{"compound": "monoclinic zirconium(IV) oxide", "system": "Y_Zr, most stable configuration of each charge state", "method": "DD-r²SCAN", "remark": "not checked against measurements", "lowest principal value of the elastic dipole (positive if it expands the crystal) (charge -1, Fermi level at the valence band top) [eV]": 5.8, "middle principal value of the elastic dipole (positive if it expands the crystal) (charge -1, Fermi level at the valence band top) [eV]": 8.5, "highest principal value of the elastic dipole (positive if it expands the crystal) (charge -1, Fermi level at the valence band top) [eV]": 12.5}
{"compound": "Cd2Ba3Sb4", "space_group": "C2/m", "system": "crystal structure from r²SCAN, cell edges b, c, a in order of increasing length", "method": "PBEsol + Boltzmann transport with a constant relaxation time", "remark": "the same calculation in r2SCAN missed its lab check on Hall coefficients for a constant mean free path; without dispersion, so weakly bound layers or chains may lie too far apart; so anisotropic that a polycrystal's value can lie far from the mean", "ordinary weak-field Hall coefficient at 295 K (negative if electron-like) (averaged over directions) [×10⁻¹⁰ m³/C]": 38.4}
{"compound": "bare amorphous InGaZnO4", "system": "surface Zn atom (bonded to 3 O, and to C of the adsorbate; 1.6 Å below the adsorbate-free surface's top heavy atom) beside intact adsorbed InEt3, coverage 0.86 per nm²", "method": "PBEsol ΔSCF on r²SCAN+rVV10 geometries", "remark": "its lab check passed, but had no case like this; one small patch, and a learned potential made the glass; at best metastable, as a reacted form is lower", "core-level Zn 2p3/2 binding-energy shift (relative to the substrate's own line) [eV]": 0.15}
{"compound": "one Fe atom on free-standing monolayer 1H-MoSe2 with one Se vacancy in the upper face", "system": "at the transition state for passing through", "method": "r²SCAN+rVV10", "height above the sheet's mid-plane [Å]": -3.07, "Bader charge of Fe [e]": 0.69, "Hirshfeld moment of Fe [μB]": 2.96, "net spin moment [μB]": 4, "shortest Fe-Se distance [Å]": 2.29, "deformation energy of the sheet [eV]": 0.31}
{"compound": "missing O atom near the interface of amorphous Y2O3 with amorphous SiO2", "system": "1.3 Å into the amorphous Y2O3 from interface 1, total charge +1, reaction: H in the O vacancy → the vacancy + H on a nearby anion", "method": "r2SCAN", "remark": "one path at one site in one model; not checked against measurements", "forward barrier [eV]": 2.75, "reverse barrier [eV]": 0.07, "reaction energy (final less initial state) [eV]": 2.68}
{"compound": "Cp adsorbed on Al-terminated θ-CuAl2(001)", "method": "rev-vdW-DF2", "net Bader charge on the adsorbate [e]": -0.69, "work function change on adsorption (one adsorbate per 1.46 nm²) [eV]": -0.16, "highest harmonic wavenumber of the adsorbate [cm-1]": 3126}
{"compound": "H-covered 4H-SiC(0001) with bilayer steps", "system": "reaction SiCl2(g) + H* → SiHCl2* (insertion in a surface bond) at a surface C atom at a step's edge, 2.62 nm² cell", "method": "r²SCAN+rVV10", "remark": "not checked against measurements", "adsorption energy before reaction (negative if bound) [eV]": -0.42, "reaction energy (from the separated reactants to the product) [eV]": -1.35}
{"compound": "Mo vacancy in a stack of amorphous Al2O3 between Mo(110) electrodes", "system": "interface 1, first electrode layer from the oxide, 3 aluminum and 10 molybdenum neighbours, N = 8.9×10¹³ cm⁻²", "method": "r2SCAN", "remark": "one site in one model; the defect moves or rebonds away from this site; includes a wider rearrangement of the stack; only its sign was checked against measurements", "shift of the electron barrier (positive if the effective work function rises) [eV]": 0.48}
{"compound": "methylated amorphous SiO2 (a model of SiOCH), with 2.8 Si-CH3 and 1.4 OH per nm²", "system": "inhibitor layer of pivalic acid (bound by tBuCOOH + OH* → C5H9O2* + H2O), 1.45 nm² cell", "method": "r²SCAN+rVV10", "remark": "this method missed its lab check on layers' densities and losses; another form might fill its gaps; one patch of a glass that a learned potential made; the slab may have a lower form; this layer may not form", "reaction energy per added molecule (from 0 to 0.7 per nm²) [eV]": -0.14, "reaction energy per added molecule (from 0.7 to 1.4 per nm²) [eV]": 0.59}
{"compound": "free-standing (100) film of 6 cation layers cut from body-centred tetragonal (P42/mnm) AlN", "system": "5.3 x 5.3 x 3.1 Å reference cell for hkl, uncovered surfaces", "method": "r²SCAN+rVV10", "remark": "not checked against measurements", "effective coordination number in cation layer 1 (counted from the surface, mean of both faces)": 3.4, "effective coordination number in cation layer 2 (counted from the surface, mean of both faces)": 3.9, "effective coordination number in cation layer 3 (counted from the surface, mean of both faces)": 4.0}
{"compound": "mixed SH- and H-terminated Ge(100)-(2×1), one of each on every dimer, SH all on one side of the dimer row", "system": "reaction S-H* + SiMe3(NMe2) → S-SiMe3* + HNMe2 (first ligand exchange), surface supercell of 1.28 nm²", "method": "HSE06-D3(BJ)//r²SCAN+rVV10", "remark": "not checked against measurements", "adsorption energy before reaction (negative if bound) [eV]": -0.63, "reaction energy (from the separated reactants to the separated products) [eV]": -0.60, "reaction energy (from the separated reactants to the adsorbed products, before desorption) [eV]": -1.01, "desorption energy of the gaseous product [eV]": 0.41}
{"compound": "HfO2", "space_group": "Pca21", "system": "Cu on Hf's site", "method": "r2SCAN", "remark": "the spin is unsure", "unpaired electrons (charge +4)": 1, "unpaired electrons (charge +3)": 0.0, "unpaired electrons (charge +1)": 2, "unpaired electrons (charge -1)": 2, "unpaired electrons (charge -2)": 1, "unpaired electrons (charge -3)": 0.0}